First-principles data

CCHCHCHC(C)CC* on Mo(321) by rev-vdW-DF2 → d_min(C–Mo), adsorbate C to surface Mo 2.06 angstrom, length of the longest C-C bond within the adsorbed species 1.53 angstrom